{"compound": "Al/Rh-terminated RhAl(110) with adsorbed Al(CH₂CHCH₂)(C₂H₅)₂", "method": "rev-vdW-DF2", "remark": "this method missed its lab check", "surface binding energy of the adsorbate, E_b (negative if bound) [eV]": -2.36, "formation energy with Al(s), CH₄(g) and H₂(g) as reference states [eV]": 3.79}